DFT results

| compound | symmetry | method | result |
|---|---|---|---|
| LaYTiO5 | Pnma | r2SCAN | computed minimum direct band gap 3.99 eV |
| Zn2ScGaS5 | R3m | HSE06 | computed minimum direct band gap 0.61 eV; computed fundamental gap including spin–orbit effects 0.58 eV |
| Ru2SiO7 | C2221 | r²SCAN+rVV10 | computed minimum direct band gap 0.14 eV |
| Sr3YRuO6 | R-3c | HSE06 | computed minimum direct band gap 1.98 eV |
| La2NI3 | Cmme | HSE06 | computed minimum direct band gap 2.52 eV |
| FeRhO3 | R3c | r²SCAN+U | computed minimum direct band gap 1.61 eV |
| orthorhombic lanthanum indate | Pnma | HSE06 | computed minimum direct band gap 4.31 eV |
| Ru2TaIn | Fm-3m | HSE06 | computed minimum direct band gap 0.47 eV |